Computed values

Compound, Space group, System, Theory, Remark, Result
wurtzite GaN, P63mc, "H migration by the interstitial mechanism, path: the lowest for long-range travel within one plane, charge +1", r2SCAN meta-GGA, a rival form or path lies close; not checked against measurements, "lowest principal component of the activation elastic dipole tensor, transition state minus the orientation average of the ground state (positive if the crystal expands) -10.8 eV; intermediate principal component of the activation elastic dipole, saddle point minus orientation-averaged ground state (positive if it expands the crystal) -5.0 eV; largest principal value of the saddle-point elastic dipole tensor relative to the orientationally averaged ground-state dipole tensor (positive for lattice expansion) -0.2 eV"
amorphous InGaZnO4, -, "O atom (bonded to 2 Ga and 1 Zn; to 1 In, 2 Ga and 2 Zn without the defect; 2.36 Å from the defect) at an O vacancy holding one H (charge +1; as H on metal; the missing O was bonded to 1 In and 3 Ga; nearest metals Ga at 2.0 Å, Ga at 2.3 Å, Ga at 2.4 Å, In at 2.5 Å and Ga at 3.7 Å)", LAK on r²SCAN geometries, such values missed their lab check; a learned potential made the glass, ¹⁷O quadrupole coupling constant (C_Q) 4.17 MHz
reaction hfac* → CHC(CF3)O* + CF3CO* on Ir(111), -, hfac: hexafluoroacetylacetonate, RPBE//rev-vdW-DF2, -, energy barrier for the surface reaction from the adsorbed initial state 0.10 eV
gas-phase dissociative ionization e⁻ + AsH2(OMe) → AsH2⁺ + OCH3 + 2 e⁻, -, -, B2GP-PLYP-D3(BJ)//ωB97X-D3(BJ), not checked against measurements, thermochemical threshold at 0 K 12.18 eV